Computed values

When MgB$_{2}$C$_{2}$ (001) (Pnnm, No. 58) (6.9 Å slab) is calculated with DFT (r2SCAN), the conduction band minimum below the vacuum level is 3.61 eV.
We ran BLYP on the (100) surface of CsCaBr3 (Cmcm) (8.6 Å film) and found that its conduction band minimum below the vacuum level is 1.73 eV.
We ran DFT-LDA on the (110) surface of LaTeO4F (C2/m) (11.8 Å film) and found that its conduction band minimum below the vacuum level is 5.79 eV.
When an ultrathin sheet of ScInS$_{3}$ (Cmc2$_{1}$, No. 36) (1-layer slab) is calculated with HSE06+D3, the conduction band minimum below the vacuum level is 4.08 eV.
We ran hybrid DFT (HSE06) on Mn$_{2}$HfWO$_{8}$ (010) (Cmmm, No. 65) (10.5 Å slab) (remark: not the ground state) and found that its conduction band minimum below the vacuum level is 5.14 eV.
When In$_{4}$P$_{2}$AsSb (11$\bar{2}$0) (P3m1, No. 156) (6.4 Å slab) is calculated with DFT (PBEsol), the conduction band minimum below the vacuum level is 4.30 eV.
We ran TPSS on CdHgO$_{2}$ (11$\bar{2}$0) (R$\bar{3}$m, No. 166) (3.5 Å slab) and found that its conduction band minimum below the vacuum level is 4.12 eV.
We ran PBE0@PBE on β-cristobalite-type germanium dioxide (110) (I$\bar{4}$2d, No. 122) (9.0 Å slab) and found that its conduction band minimum below the vacuum level is 4.92 eV.
We ran DFT (r2SCAN) on an ultrathin sheet of Ta$_{2}$W$_{2}$S$_{7}$Se (Cm, No. 8) (2L) (remark: doubtful) and found that its conduction band minimum below the vacuum level is 5.76 eV.
We ran hybrid DFT (HSE06) on arsenopyrite-type rhodium diphosphide (100) (P2$_{1}$/c, No. 14) (15.8 Å slab) and found that its conduction band minimum below the vacuum level is 5.20 eV.
We ran rMS-RPBEl on the (11-20) surface of InAlBP3 (P3m1) (7.4 Å film) and found that its conduction band minimum below the vacuum level is 4.16 eV.
When FeSbSe (010) (P2$_{1}$/c, No. 14) (12.1 Å slab) is calculated with DFT (r2SCAN), the conduction band minimum below the vacuum level is 4.59 eV.
When an ultrathin sheet of SiAs (silicon arsenide) is calculated with HISS+SOC, the conduction band minimum below the vacuum level is 3.43 eV.
We ran DFT (r2SCAN) on SrAgCrTe$_{3}$ (010) (P2$_{1}$/m, No. 11) (8.4 Å slab) and found that its conduction band minimum below the vacuum level is 4.51 eV.
We ran DFT (r2SCAN) on a 2D form of monoclinic Mo₂SSeTe₂ (Cm, No. 8) (3L) (remark: doubtful) and found that its conduction band minimum below the vacuum level is 4.24 eV.
We ran HSE12 on In substituting for Mn in a sheet of HMnCl3 (1 in 6) (remark: not the ground state; doubtful) and found that its conduction band minimum below the vacuum level is 4.55 eV.
When LiVSi$_{2}$O$_{6}$ (110) (C2/c, No. 15) (12.5 Å slab) is calculated with MVS, the conduction band minimum below the vacuum level is 4.36 eV.
When In$_{3}$Al$_{2}$N$_{2}$P$_{3}$ (100) (Imm2, No. 44) (5.6 Å slab) is calculated with hybrid DFT (HSE06), the conduction band minimum below the vacuum level is 4.26 eV.
When an ultrathin sheet of GaBNP (C2/m, No. 12) (5L) is calculated with HSE06+D3, the conduction band minimum below the vacuum level is 3.72 eV.
We ran HISS+SOC on AlHfNbO$_{6}$ (100) (P4$_{2}$nm, No. 102) (4.7 Å slab) and found that its conduction band minimum below the vacuum level is 3.70 eV.
When the (11-20) surface of MgHgTe2 (P3m1) (9.2 Å film) is calculated with DFT (r2SCAN), the conduction band minimum below the vacuum level is 3.91 eV.
We ran DFT (r2SCAN) on an ultrathin sheet of SrCdAsI (R$\bar{3}$m, No. 166) (2L) and found that its conduction band minimum below the vacuum level is 4.63 eV.
We ran HISS on Ba$_{5}$Bi$_{2}$O$_{2}$ (010) (C2/m, No. 12) (5.5 Å slab) and found that its conduction band minimum below the vacuum level is 1.79 eV.
We ran vdW-DF-cx on the (100) surface of Ba2CdB2O6 (C2/m) (12.7 Å film) and found that its conduction band minimum below the vacuum level is 1.85 eV.